Simulation summary

We ran RPBE//r2SCAN+rVV10 on the etch step (*O)3Si(CH3) + CF3(g) → (*O)3Si(CH2•) + CHF3(g) (CF3• taking H) on α-cristobalite SiO2(101) with 4.9 single silanols per nm² (1.63 nm² cell) (remark: r2SCAN+rVV10 missed its lab check on barriers; a barrierless path may exist; semilocal DFT tends to lower or remove radicals' barriers) and found that its activation energy from the adsorbed state is 0.46 eV, its transition-state energy minus the sum of the isolated reactant energies is 0.62 eV, its energy barrier for the back reaction from the adsorbed product complex is 0.55 eV and its max(E_later − E_earlier) over all pairs of states on the reaction pathway, desorption included is 0.62 eV.